Calculations on As1 Bi1 Te3 (space group P21/m, No. 11) with PBE0-1/3 (remark: doubtful: the k-mesh, or the interpolation on it, may be too coarse) yield a calculated smallest direct gap of 1.902 eV.

Calculations on Ag1 B1 C4 N3 P1 (space group R3m, No. 160) with GGA-PBEsol (remark: doubtful) yield a mean electron mass of 3.24 m_e.